Calculated properties

We ran DFT (LDA) on tetragonal La₃AgN₃ in P4/mmm, tetragonal and found that its near-Fermi-level density of states (DOS, window half-width ≈ 0.2 eV) is 0.324 states/eV per atom.

We ran DFT (r2SCAN) on tetragonal HfTi₃C₂N₂ in I4/mmm, tetragonal and found that its near-Fermi-level density of states (DOS, window half-width ≈ 0.2 eV) is 0.312 states/eV per atom.

When hexagonal BaPt₂Zn₃ in P6/mmm, hexagonal is calculated with DFT (r2SCAN), the near-Fermi-level density of states (DOS, window half-width ≈ 0.2 eV) is 0.364 states/eV per atom, the directionally averaged bare plasma frequency is 5.449 eV, the ab-plane unscreened plasma frequency is 4.260 eV, the ω_p ∥ c is 7.266 eV, the direction-averaged ρλ is 13.89 10⁻¹⁶ Ω m² and the in-plane ρλ product is 21.48 10⁻¹⁶ Ω m².

When Cu3Al in R-3m is calculated with HSE12s (remark: doubtful), the near-Fermi-level density of states (DOS, window half-width ≈ 0.2 eV) is 0.174 states/eV per atom and the mean magnitude of the group velocity on the Fermi surface is 11.23 10⁵ m/s.

We ran WC on tetragonal LaSc₂Ga₂ in I4/mmm, tetragonal and found that its near-Fermi-level density of states (DOS, window half-width ≈ 0.2 eV) is 0.902 states/eV per atom.

When CaNbO3 in R3c is calculated with DFT (r2SCAN), the near-Fermi-level density of states (DOS, window half-width ≈ 0.2 eV) is 0.324 states/eV per atom.

We ran r2SCAN+rVV10 on orthorhombic CaZn₂AlSi in Imm2, orthorhombic and found that its near-Fermi-level density of states (DOS, window half-width ≈ 0.2 eV) is 0.189 states/eV per atom.

We ran vdW-DF3-opt2 on tetragonal CaY₂SnC in P4/mmm, tetragonal and found that its near-Fermi-level density of states (DOS, window half-width ≈ 0.2 eV) is 0.130 states/eV per atom.